La2AgZn4Ge3 (C222), tin-for-germanium substitution (4-fold site), substitution level 1/9 by r²SCAN -> a-axis length 6.130 angstrom, unit-cell edge length b 6.134 angstrom, cell parameter along the c axis 10.63 angstrom, ⟨d⟩ from the doped site to its 4 NNs 2.687 angstrom, relative variation of the volume per atom 1.187 %
Rb2AgCrCl6 (Fm-3m), neutral Rb-on-Ag antisite, 40-atom cell by r²SCAN+rVV10 -> net μ_spin per cell 12 μ_B, maximum local spin moment 2.838 μ_B
Ta2Se (P4/nmm), free-standing 2D crystal, 3-layer slab by rVV10 -> WF 3.82 eV
Mg2ZrNi9 (R-3m) by PBEsol+DMFT -> highest long-lived on-site d-electron moment in the paramagnetic (PM) phase 0.145 μ_B, largest instantaneous d-electron local moment 1.005 μ_B